Within r2SCAN+rVV10, (1-ethyl-1,4-cyclohexadiene)(ethylbenzene)ruthenium adsorbed on a full inhibitor layer of butylphosphonic acid (bound by BuPO3H2 + OH* → PC4H10O3* + H2O; 0.7 per nm²) on methylated amorphous SiO2 (a model of SiOCH), with 2.8 Si-CH3 and 1.4 OH per nm² (1.45 nm² cell) (remark: not checked against measurements; one patch of a glass that a learned potential made; the slab may have a lower form) is found to have a molecular adsorption energy (negative if bound) of -0.88 eV.